Q: What does OFR2 give for PtSnTa2Se8 (space group P3m1)?
A: The density of states within about 0.4 eV of the Fermi level is 0.326 states/eV per atom.

Task: estimate the vdW-DF-C09 result for Ag replacing Sc (15-fold site) in Sc5Ge3 (space group P6_3/mcm) (substituted fraction x = 1/20).
Answer: density of states within about 0.4 eV of the Fermi level 0.671 states/eV per atom

Q: What does PBEsol give for Pb substituting for Si in Sr2RhCoSi2 (space group P-4m2) (25% Pb)?
A: The density of states within about 0.4 eV of the Fermi level is 0.620 states/eV per atom.

Task: estimate the PBEsol result for the neutral Cu vacancy (next to 4 Ag and 8 Cu) in IrAgCu6 (space group P4/mmm) (32-site supercell).
Answer: density of states within about 0.4 eV of the Fermi level 0.643 states/eV per atom

Task: estimate the r²SCAN result for Ti replacing Hf in Hf2PdSi2 (space group P4/mbm) (substituted fraction x = 1/12).
Answer: density of states within about 0.4 eV of the Fermi level 0.329 states/eV per atom

Task: estimate the PBEsol result for a neutral Fe vacancy in HfFe4Ge2 (space group P42/mnm) (28-atom cell) (remark: doubtful).
Answer: density of states within about 0.4 eV of the Fermi level 0.863 states/eV per atom, spin polarisation near the Fermi level -1.30 %, net spin moment of the cell 11.78 μB and largest spin moment on one atom 2.013 μB

Q: What does optB88-vdW give for MnRh2TeO8 (space group P2/m)?
A: The density of states within about 0.4 eV of the Fermi level is 0.409 states/eV per atom, the spin polarisation near the Fermi level is -0.19 % and the largest spin moment on one atom is 2.185 μB.

Q: What does OFR2 give for As substituting for P in La3Rh9P2 (space group P-3m1) (1 in 4)?
A: The density of states within about 0.4 eV of the Fermi level is 0.624 states/eV per atom.